DFT results

compound; case; functional; remark; result
an isolated pair of neutral N and Ru atoms; lowest electronic state found, head-on collision, by centre-of-mass energy; scalar-relativistic LDA; not checked against measurements; "minimum approach distance at an energy of 1 eV 1.198 Å; minimum approach distance at an energy of 3 eV 1.169 Å; minimum approach distance at an energy of 10 eV 1.095 Å; minimum approach distance at an energy of 30 eV 0.974 Å; minimum approach distance at an energy of 100 eV 0.799 Å; minimum approach distance at an energy of 300 eV 0.624 Å"
two-atom system of uncharged Fe and Cd in free space; head-on approach along the lowest potential curve found, at the stated c.m. energy; scalar-relativistic Hartree-Fock; not checked against measurements; "minimum approach distance at an energy of 1 eV 2.531 Å; minimum approach distance at an energy of 3 eV 2.113 Å; minimum approach distance at an energy of 10 eV 1.723 Å; minimum approach distance at an energy of 30 eV 1.412 Å; minimum approach distance at an energy of 100 eV 1.098 Å; minimum approach distance at an energy of 300 eV 0.836 Å"
two-atom system of uncharged As and La in free space; head-on approach along the lowest potential curve found, at the stated c.m. energy; scalar-relativistic LDA; not checked against measurements; "minimum approach distance at an energy of 1 eV 1.880 Å; minimum approach distance at an energy of 3 eV 1.820 Å; minimum approach distance at an energy of 10 eV 1.675 Å; minimum approach distance at an energy of 30 eV 1.469 Å; minimum approach distance at an energy of 100 eV 1.183 Å; minimum approach distance at an energy of 300 eV 0.917 Å"
two-atom system of uncharged Li and Zr in free space; head-on approach along the lowest potential curve found, at the stated c.m. energy; scalar-relativistic MP2; not checked against measurements; "minimum approach distance at an energy of 1000 eV 0.3106 Å; minimum approach distance at an energy of 3000 eV 0.1783 Å"
two-atom system of uncharged Cl and Tc in free space; head-on approach along the lowest potential curve found, at the stated c.m. energy; scalar-relativistic ωB97M-V; not checked against measurements; "minimum approach distance at an energy of 1 eV 1.703 Å; minimum approach distance at an energy of 3 eV 1.638 Å; minimum approach distance at an energy of 10 eV 1.494 Å; minimum approach distance at an energy of 30 eV 1.280 Å; minimum approach distance at an energy of 100 eV 1.020 Å; minimum approach distance at an energy of 300 eV 0.794 Å"
two-atom system of uncharged Li and K in free space; head-on approach along the lowest potential curve found, at the stated c.m. energy; scalar-relativistic MP2; not checked against measurements; "minimum approach distance at an energy of 1 eV 2.060 Å; minimum approach distance at an energy of 3 eV 1.649 Å; minimum approach distance at an energy of 10 eV 1.264 Å; minimum approach distance at an energy of 30 eV 0.968 Å; minimum approach distance at an energy of 100 eV 0.640 Å; minimum approach distance at an energy of 300 eV 0.4179 Å"
an isolated pair of neutral Y and Lu atoms; lowest electronic state found, head-on collision, by centre-of-mass energy; scalar-relativistic ωB97M-V; not checked against measurements; "minimum approach distance at an energy of 1 eV 2.238 Å; minimum approach distance at an energy of 3 eV 2.011 Å; minimum approach distance at an energy of 10 eV 1.743 Å; minimum approach distance at an energy of 30 eV 1.471 Å; minimum approach distance at an energy of 100 eV 1.179 Å; minimum approach distance at an energy of 300 eV 0.932 Å"
two-atom system of uncharged Al and Re in free space; head-on approach along the lowest potential curve found, at the stated c.m. energy; scalar-relativistic ωB97M-V; not checked against measurements; "minimum approach distance at an energy of 300 eV 0.786 Å; minimum approach distance at an energy of 1000 eV 0.555 Å; minimum approach distance at an energy of 3000 eV 0.3859 Å"
two-atom system of uncharged S and Ni in free space; head-on approach along the lowest potential curve found, at the stated c.m. energy; scalar-relativistic ωB97M-V; not checked against measurements; "minimum approach distance at an energy of 1000 eV 0.4742 Å; minimum approach distance at an energy of 3000 eV 0.3186 Å"
an isolated pair of neutral Na and Kr atoms; lowest electronic state found, head-on collision, by centre-of-mass energy; scalar-relativistic r2SCAN; not checked against measurements; "minimum approach distance at an energy of 1 eV 2.257 Å; minimum approach distance at an energy of 3 eV 1.940 Å; minimum approach distance at an energy of 10 eV 1.602 Å; minimum approach distance at an energy of 30 eV 1.278 Å; minimum approach distance at an energy of 100 eV 0.929 Å; minimum approach distance at an energy of 300 eV 0.693 Å"
two-atom system of uncharged B and C in free space; head-on approach along the lowest potential curve found, at the stated c.m. energy; scalar-relativistic CCSD(T); not checked against measurements; minimum approach distance at an energy of 3000 eV 0.0878 Å
two-atom system of uncharged Na and Zr in free space; head-on approach along the lowest potential curve found, at the stated c.m. energy; scalar-relativistic Hartree-Fock; not checked against measurements; "minimum approach distance at an energy of 1 eV 2.425 Å; minimum approach distance at an energy of 3 eV 2.001 Å; minimum approach distance at an energy of 10 eV 1.597 Å; minimum approach distance at an energy of 30 eV 1.292 Å; minimum approach distance at an energy of 100 eV 0.956 Å; minimum approach distance at an energy of 300 eV 0.701 Å"
two-atom system of uncharged O and Pb in free space; head-on approach along the lowest potential curve found, at the stated c.m. energy; scalar-relativistic CCSD(T); "not checked against measurements; lacks spin-orbit coupling, which matters here"; "minimum approach distance at an energy of 1 eV 1.494 Å; minimum approach distance at an energy of 3 eV 1.451 Å; minimum approach distance at an energy of 10 eV 1.346 Å; minimum approach distance at an energy of 30 eV 1.187 Å; minimum approach distance at an energy of 100 eV 0.952 Å"
an isolated pair of neutral Al and Ca atoms; lowest electronic state found, head-on collision, by centre-of-mass energy; scalar-relativistic r2SCAN; not checked against measurements; "minimum approach distance at an energy of 1 eV 2.117 Å; minimum approach distance at an energy of 3 eV 1.903 Å; minimum approach distance at an energy of 10 eV 1.548 Å; minimum approach distance at an energy of 30 eV 1.243 Å; minimum approach distance at an energy of 100 eV 0.937 Å; minimum approach distance at an energy of 300 eV 0.646 Å"
two-atom system of uncharged B and Cs in free space; head-on approach along the lowest potential curve found, at the stated c.m. energy; scalar-relativistic r2SCAN; not checked against measurements; minimum approach distance at an energy of 3000 eV 0.260 Å
two-atom system of uncharged Ag and Lu in free space; head-on approach along the lowest potential curve found, at the stated c.m. energy; scalar-relativistic Hartree-Fock; not checked against measurements; "minimum approach distance at an energy of 1 eV 2.279 Å; minimum approach distance at an energy of 3 eV 2.067 Å; minimum approach distance at an energy of 10 eV 1.751 Å; minimum approach distance at an energy of 30 eV 1.473 Å; minimum approach distance at an energy of 100 eV 1.188 Å; minimum approach distance at an energy of 300 eV 0.949 Å"
two-atom system of uncharged W and Pb in free space; head-on approach along the lowest potential curve found, at the stated c.m. energy; scalar-relativistic MP2; not checked against measurements; minimum approach distance at an energy of 300 eV 1.032 Å
two-atom system of uncharged I and Pt in free space; head-on approach along the lowest potential curve found, at the stated c.m. energy; scalar-relativistic CCSD(T); not checked against measurements; "minimum approach distance at an energy of 300 eV 1.028 Å; minimum approach distance at an energy of 1000 eV 0.770 Å"
two-atom system of uncharged Cr and Ir in free space; head-on approach along the lowest potential curve found, at the stated c.m. energy; scalar-relativistic CCSD(T); not checked against measurements; "minimum approach distance at an energy of 300 eV 0.850 Å; minimum approach distance at an energy of 1000 eV 0.640 Å; minimum approach distance at an energy of 3000 eV 0.4608 Å"
an isolated pair of neutral Br and Re atoms; lowest electronic state found, head-on collision, by centre-of-mass energy; scalar-relativistic MP2; not checked against measurements; "minimum approach distance at an energy of 300 eV 0.924 Å; minimum approach distance at an energy of 1000 eV 0.682 Å; minimum approach distance at an energy of 3000 eV 0.505 Å"
an isolated pair of neutral Na and Pd atoms; lowest electronic state found, head-on collision, by centre-of-mass energy; scalar-relativistic ωB97M-V; not checked against measurements; "minimum approach distance at an energy of 1000 eV 0.4981 Å; minimum approach distance at an energy of 3000 eV 0.3293 Å"
two-atom system of uncharged F and Si in free space; head-on approach along the lowest potential curve found, at the stated c.m. energy; scalar-relativistic CCSD(T); not checked against measurements; "minimum approach distance at an energy of 1 eV 1.183 Å; minimum approach distance at an energy of 3 eV 1.148 Å; minimum approach distance at an energy of 10 eV 1.063 Å; minimum approach distance at an energy of 30 eV 0.935 Å; minimum approach distance at an energy of 100 eV 0.750 Å; minimum approach distance at an energy of 300 eV 0.522 Å"
two-atom system of uncharged N and Te in free space; head-on approach along the lowest potential curve found, at the stated c.m. energy; scalar-relativistic PBE0; not checked against measurements; "minimum approach distance at an energy of 1000 eV 0.4553 Å; minimum approach distance at an energy of 3000 eV 0.2906 Å"
an isolated pair of neutral Xe and Tl atoms; lowest electronic state found, head-on collision, by centre-of-mass energy; scalar-relativistic LDA; "not checked against measurements; lacks spin-orbit coupling, which matters here"; "minimum approach distance at an energy of 1 eV 2.551 Å; minimum approach distance at an energy of 3 eV 2.289 Å; minimum approach distance at an energy of 10 eV 1.956 Å; minimum approach distance at an energy of 30 eV 1.643 Å; minimum approach distance at an energy of 100 eV 1.317 Å"
two-atom system of uncharged Sr and Ag in free space; head-on approach along the lowest potential curve found, at the stated c.m. energy; scalar-relativistic PBE0; not checked against measurements; "minimum approach distance at an energy of 1 eV 2.174 Å; minimum approach distance at an energy of 3 eV 1.991 Å; minimum approach distance at an energy of 10 eV 1.715 Å; minimum approach distance at an energy of 30 eV 1.444 Å; minimum approach distance at an energy of 100 eV 1.156 Å; minimum approach distance at an energy of 300 eV 0.917 Å"
two-atom system of uncharged Zn and Ge in free space; head-on approach along the lowest potential curve found, at the stated c.m. energy; scalar-relativistic Hartree-Fock; not checked against measurements; "minimum approach distance at an energy of 1 eV 2.017 Å; minimum approach distance at an energy of 3 eV 1.817 Å; minimum approach distance at an energy of 10 eV 1.540 Å; minimum approach distance at an energy of 30 eV 1.272 Å; minimum approach distance at an energy of 100 eV 1.006 Å; minimum approach distance at an energy of 300 eV 0.796 Å"
an isolated pair of neutral Ti and Nb atoms; lowest electronic state found, head-on collision, by centre-of-mass energy; scalar-relativistic CCSD(T); not checked against measurements; "minimum approach distance at an energy of 3 eV 1.541 Å; minimum approach distance at an energy of 10 eV 1.417 Å; minimum approach distance at an energy of 30 eV 1.247 Å; minimum approach distance at an energy of 100 eV 1.017 Å; minimum approach distance at an energy of 1000 eV 0.577 Å; minimum approach distance at an energy of 3000 eV 0.3965 Å"
an isolated pair of neutral Sb and I atoms; lowest electronic state found, head-on collision, by centre-of-mass energy; scalar-relativistic r2SCAN; not checked against measurements; "minimum approach distance at an energy of 1000 eV 0.743 Å; minimum approach distance at an energy of 3000 eV 0.534 Å"
an isolated pair of neutral Re and Pt atoms; lowest electronic state found, head-on collision, by centre-of-mass energy; scalar-relativistic CCSD(T); "not checked against measurements; lacks spin-orbit coupling, which matters here"; "minimum approach distance at an energy of 1 eV 1.877 Å; minimum approach distance at an energy of 3 eV 1.811 Å; minimum approach distance at an energy of 10 eV 1.658 Å; minimum approach distance at an energy of 30 eV 1.466 Å; minimum approach distance at an energy of 100 eV 1.229 Å; minimum approach distance at an energy of 300 eV 1.004 Å"
two-atom system of uncharged Ge and Tl in free space; head-on approach along the lowest potential curve found, at the stated c.m. energy; scalar-relativistic PBE0; not checked against measurements; "minimum approach distance at an energy of 300 eV 0.932 Å; minimum approach distance at an energy of 1000 eV 0.687 Å; minimum approach distance at an energy of 3000 eV 0.506 Å"
two-atom system of uncharged K and Co in free space; head-on approach along the lowest potential curve found, at the stated c.m. energy; scalar-relativistic Hartree-Fock; not checked against measurements; minimum approach distance at an energy of 3000 eV 0.3319 Å
two-atom system of uncharged As and Hg in free space; head-on approach along the lowest potential curve found, at the stated c.m. energy; scalar-relativistic PBE0; not checked against measurements; "minimum approach distance at an energy of 1000 eV 0.690 Å; minimum approach distance at an energy of 3000 eV 0.507 Å"